Calculated properties

With RPBE on rescaled r²SCAN geometries, we obtain for mode I cleavage on (111) in CoAl (space group Pm-3m) (stepped cleavage surface, 3.99 Å × 6.91 Å surface cell) (remark: not checked against measurements) a relaxed cleavage energy (sum over both faces, most stable structure found in r2SCAN) of 4.77 J m⁻². Calculations on cleavage on the (210) plane of TiC (space group Fm-3m) (cut between atomic planes 0.97 Å apart, with Ti and C outermost on both sides) with r2SCAN (remark: not checked against measurements; may depend on the slab's thickness) yield a relaxed cleavage energy (sum over both faces, 1×1 cell) of 5.67 J m⁻². With HSE06 on r²SCAN geometries, we obtain for cleavage on the (0001) plane of Si (space group P63/mmc) (hexagonal-diamond structure, cut between atomic planes 2.37 Å apart, reconstructed in a cell of 3.83 × 6.63 Å) (remark: not checked against measurements; may depend on the slab's thickness) a relaxed cleavage energy (sum over both faces, most stable structure found in r2SCAN) of 2.98 J m⁻². Calculations on cleavage on the (100) plane of AlP (space group F-43m) (cut between atomic planes 1.37 Å apart, with Al outermost on one side and P on the other) with PBEsol on rescaled r²SCAN geometries (remark: not checked against measurements; may be of another magnetic state; may depend on the slab's thickness) yield a relaxed cleavage energy (sum over both faces, 1×1 cell) of 5.06 J m⁻² and an unrelaxed work of separation (both surfaces combined) of 5.08 J m⁻². With PBEsol on rescaled r²SCAN geometries, we obtain for cleavage through a sheet of Ni on Ir sites in the (111) plane of Ir (space group Fm-3m) (3.91 Ni per nm² or 1 per 4 primitive cells of the plane, neutral cell, cut between atomic planes 2.22 Å apart) (remark: not checked against measurements; may be of another magnetic state) a relaxed cleavage energy (sum over both faces) of 5.30 J m⁻². Calculations on brittle cleavage along a (100) sheet of La solutes occupying Cu lattice sites in Cu (space group Fm-3m) (La areal density 3.92 nm⁻², i.e. 1 per 4 in-plane primitive cells, uncharged cell, interlayer spacing 1.79 Å at the cut) with PBEsol on rescaled r²SCAN geometries (remark: not checked against measurements) yield a relaxed cleavage energy (sum over both faces) of 1.618 J m⁻². Calculations on mode I cleavage on (001) in SnO (space group P4/nmm) (litharge structure, Sn-terminated slab faces on both sides, cut at a 2.48 Å interlayer gap) with optB88-vdW on rescaled r²SCAN+rVV10 geometries (remark: not checked against measurements) yield a relaxed cleavage energy (sum over both faces, 1×1 cell) of 0.442 J m⁻², an unrelaxed work of separation (both surfaces combined) of 0.428 J m⁻² and a critical cleavage stress σ_c (rigid blocks, estimated at the separation where the r2SCAN+rVV10 stress peaks) of 1.62 GPa. Calculations on mode I cleavage on (0001) in Bi2Te3 (space group R-3m) (tetradymite structure, cleavage between planes spaced 2.97 Å, Te termination on each face) with r²SCAN+rVV10 (remark: not checked against measurements) yield a relaxed cleavage energy (sum over both faces, 1×1 cell) of 0.298 J m⁻², an unrelaxed work of separation (both surfaces combined) of 0.299 J m⁻², an ideal cleavage strength (rigid separation) of 1.21 GPa and a crack opening at the maximum of the traction–separation curve of 0.88 angstrom. Calculations on mode I cleavage on (100) in GeO2 (space group P4_2/mnm) (rutile phase, oxygen termination on both faces, cut through a 0.50 Å interlayer gap) with HSE06 on r²SCAN geometries (remark: not checked against measurements) yield a relaxed cleavage energy (sum over both faces, 1×1 cell) of 2.06 J m⁻². Calculations on mode I cleavage on (001) in Ag3Sn (space group Pmmn) (D0a structure, axes b < c < a, cleaved between planes 1.75 Å apart, mixed Ag/Sn termination on both surfaces) with r²SCAN+rVV10 on r²SCAN geometries (remark: not checked against measurements) yield a relaxed cleavage energy (sum over both faces, 1×1 cell) of 1.884 J m⁻², an unrelaxed work of separation (both surfaces combined) of 1.922 J m⁻² and a maximum traction under rigid separation (estimated at the r2SCAN peak-traction opening) of 10.3 GPa. Calculations on mode I cleavage on (100) in TiSi2 (space group Cmcm) (C49-type (a < c < b setting), cleavage splitting one atomic layer between both surfaces, terminations of 1 Ti + 1 Si and 1 Ti + 3 Si per surface cell) with PBEsol on rescaled r²SCAN geometries (remark: not checked against measurements) yield a relaxed cleavage energy (sum over both faces, 1×1 cell) of 4.55 J m⁻². With r2SCAN, we obtain for cleavage on the (111) plane of IrAl (space group Pm-3m) (cut between atomic planes 0.86 Å apart, with Al outermost on one side and Ir on the other) (remark: not checked against measurements; r2SCAN probably overstates the clean faces' magnetism) a relaxed cleavage energy (sum over both faces, 1×1 cell) of 5.06 J m⁻², an unrelaxed work of separation (both surfaces combined) of 5.63 J m⁻², an ideal cleavage strength (rigid separation) of 34.8 GPa, a crack opening at the maximum of the traction–separation curve of 0.6 angstrom and a rigid W_sep per broken bond of 0.45 eV.